## Si<sub>4</sub>Ge<sub>3</sub>C (No. 215)
DFT (LDA) results
average volume per atom: 18 Å³ per atom

## TaSnSe<sub>4</sub> (No. 164), neutral interstitial Cu, simulation box of 24 atoms
PBE+D3(BJ) results
greatest distance moved by any host atom: 0.327 Å

## Pb<sub>3</sub>ZrTi<sub>2</sub>O<sub>9</sub> (No. 99), Ga dopant on a Pb site (site 1 of 3), 1-in-6 replacement
DFT-PBEsol results
a: 3.920 Å
lattice constant c: 12.89 Å
doped-site bond distance d<sub>avg</sub>, averaged over the 4 nearest neighbours: 2.100 Å
atomic volume change ΔΩ/Ω<sub>0</sub>: 0.670 %

## HfTiO<sub>4</sub> (No. 13), (001) slab, thickness t = 7.6 Å
PBEsol0 results
calculated band gap: 4.8 eV
experimental value: HfTiO4 (orthorhombic, Pbcn): optical gap = 3.42 eV (nanostructure, nanocrystalline sputtered film, allowed indirect transition, optical transmission)

## Ca<sub>3</sub>VCAs<sub>2</sub> (No. 187), Lu dopant on a vanadium site, 1-in-4 replacement
DFT-PBE results
average DOS within approximately ±0.4 eV of the Fermi level: 0.592 states/eV per atom
degree of spin polarisation around E<sub>F</sub>: 20.88 %
net spin magnetic moment per cell: 6.274 μB
largest local magnetic moment (spin contribution): 2.256 μB

## K<sub>4</sub>PtPd (No. 166), (11-20) slab, thickness t = 8.0 Å
DFT-PBEsol results
EA: 2.3 eV

## chalcopyrite CuGaSe<sub>2</sub>, (110) slab, thickness t = 7.9 Å
MACE-MPA-0 (machine-learned potential) results
γ<sub>surf</sub>: 0.4 J/m2

## Cs<sub>2</sub>KScH<sub>6</sub> (No. 225)
DFT-PBE results
D<sub>calc</sub>: 2.861 g/cm³
mean nearest-neighbour distance: 2.343 Å
a: 9.384 Å
mean interatomic distance between cesium and its 12 nearest neighbouring atoms: 3.334 Å